amorphous InGaZnO4, Zn atom (bonded to 4 O; 3.88 Å from the defect) at an O vacancy (charge +2; the missing O was bonded to 1 In, 1 Ga and 1 Zn; nearest metals Zn at 2.3 Å, In at 2.6 Å, Ga at 2.7 Å, Zn at 3.2 Å and In at 3.4 Å) by r²SCAN (remark: such values missed their lab check; a learned potential made the glass; the sign means little, as η is near 1) → C_Q(⁶⁷Zn) -21.6 MHz, quadrupolar asymmetry parameter ηQ 0.90
alpha-cristobalite SiO₂ (101) surface carrying 4.9 × 10¹⁴ single silanols/cm², band of the Ru-C stretch of CH bonded to two C and Ru (one mode per cell) at the reacting site after the step O-H* + RuCp2 → O-Ru(C5H5)* + CpH, cell area 1.6 nm² by r2SCAN+rVV10 (remark: the product may have lower forms) → mean bond distance of the stretching bonds 2.085 Å, Cartesian IFC between the bonded atoms in the bond direction 9.7 eV/Å²